| Crystal | Space group | Case | Method | Remark | Result |
|---|---|---|---|---|---|
| α-WB | I4_1/amd | - | LAK | not checked against measurements | ballistic conductance per area (across the (001) plane) 0.561 ×10¹⁵ S/m²; ballistic conductance per area (across the (100) plane) 0.789 ×10¹⁵ S/m²; ballistic conductance per area (across the (110) plane) 0.761 ×10¹⁵ S/m²; ballistic conductance per area (across the (101) plane) 0.784 ×10¹⁵ S/m²; ballistic conductance per area (across the (111) plane) 0.760 ×10¹⁵ S/m²; ballistic conductance per area (mean over all planes) 0.719 ×10¹⁵ S/m² |
| Sc3OsC4 | Immm | - | r²SCAN + spin-orbit coupling | not checked against measurements; the lattice has imaginary phonons at 295 K in one or more functionals | ballistic conductance per area (across the (111) plane) 0.437 ×10¹⁵ S/m²; ballistic conductance per area (mean over all planes) 0.402 ×10¹⁵ S/m² |
| D1a WNi4 | - | - | RPBE | not checked against measurements | ballistic conductance per area (across the (001) plane) 0.724 ×10¹⁵ S/m²; ballistic conductance per area (across the (100) plane) 0.535 ×10¹⁵ S/m²; ballistic conductance per area (across the (110) plane) 0.537 ×10¹⁵ S/m²; ballistic conductance per area (across the (101) plane) 0.677 ×10¹⁵ S/m²; ballistic conductance per area (across the (111) plane) 0.654 ×10¹⁵ S/m²; ballistic conductance per area (mean over all planes) 0.602 ×10¹⁵ S/m² |
| ReCoB | Pnma | - | LAK | not checked against measurements; the lattice has imaginary phonons at 295 K in one or more functionals | ballistic conductance per area (across the (001) plane) 0.500 ×10¹⁵ S/m²; ballistic conductance per area (across the (100) plane) 0.375 ×10¹⁵ S/m²; ballistic conductance per area (across the (010) plane) 0.740 ×10¹⁵ S/m²; ballistic conductance per area (across the (110) plane) 0.667 ×10¹⁵ S/m²; ballistic conductance per area (across the (101) plane) 0.434 ×10¹⁵ S/m²; ballistic conductance per area (across the (011) plane) 0.692 ×10¹⁵ S/m² |
| HfOsP | P-62m | - | LAK | not checked against measurements; the lattice has imaginary phonons at 295 K in one or more functionals | ballistic conductance per area (across the (0001) plane) 0.682 ×10¹⁵ S/m²; ballistic conductance per area (across the (10-10) plane) 0.296 ×10¹⁵ S/m²; ballistic conductance per area (across the (11-20) plane) 0.294 ×10¹⁵ S/m²; ballistic conductance per area (across the (10-11) plane) 0.594 ×10¹⁵ S/m²; ballistic conductance per area (mean over all planes) 0.459 ×10¹⁵ S/m² |
| LuAlSi | Cmcm | - | LAK | not checked against measurements | ballistic conductance per area (across the (111) plane) 0.458 ×10¹⁵ S/m²; ballistic conductance per area (mean over all planes) 0.405 ×10¹⁵ S/m² |
| HfAu3 | Pmmn | cell chosen so that a < b | r²SCAN + spin-orbit coupling | not checked against measurements | ballistic conductance per area (across the (001) plane) 0.341 ×10¹⁵ S/m²; ballistic conductance per area (across the (100) plane) 0.464 ×10¹⁵ S/m²; ballistic conductance per area (across the (010) plane) 0.650 ×10¹⁵ S/m²; ballistic conductance per area (across the (110) plane) 0.526 ×10¹⁵ S/m²; ballistic conductance per area (across the (101) plane) 0.436 ×10¹⁵ S/m²; ballistic conductance per area (across the (011) plane) 0.514 ×10¹⁵ S/m² |
| CaAg2 | Imma | - | r2SCAN | not checked against measurements | ballistic conductance per area (across the (111) plane) 0.528 ×10¹⁵ S/m²; ballistic conductance per area (mean over all planes) 0.493 ×10¹⁵ S/m² |
| Nb3B4 | Immm | - | r2SCAN | not checked against measurements | ballistic conductance per area (across the (111) plane) 0.729 ×10¹⁵ S/m²; ballistic conductance per area (mean over all planes) 0.714 ×10¹⁵ S/m² |
| Ta3B4 | Immm | - | PBEsol | not checked against measurements | ballistic conductance per area (across the (111) plane) 0.735 ×10¹⁵ S/m²; ballistic conductance per area (mean over all planes) 0.723 ×10¹⁵ S/m² |
| CaCu9Cd2 | P4/mbm | DFT-r2SCAN optimised crystal structure | LAK | - | ballistic conductance per area (across the (001) plane) 0.592 ×10¹⁵ S/m²; ballistic conductance per area (across the (100) plane) 0.685 ×10¹⁵ S/m²; ballistic conductance per area (across the (110) plane) 0.671 ×10¹⁵ S/m²; ballistic conductance per area (across the (101) plane) 0.625 ×10¹⁵ S/m²; ballistic conductance per area (across the (111) plane) 0.651 ×10¹⁵ S/m² |
| Pd3Be | Cmcm | - | r²SCAN + spin-orbit coupling | not checked against measurements | ballistic conductance per area (across the (001) plane) 0.529 ×10¹⁵ S/m²; ballistic conductance per area (across the (100) plane) 0.736 ×10¹⁵ S/m²; ballistic conductance per area (across the (010) plane) 0.561 ×10¹⁵ S/m²; ballistic conductance per area (across the (110) plane) 0.712 ×10¹⁵ S/m²; ballistic conductance per area (across the (101) plane) 0.700 ×10¹⁵ S/m²; ballistic conductance per area (across the (011) plane) 0.525 ×10¹⁵ S/m² |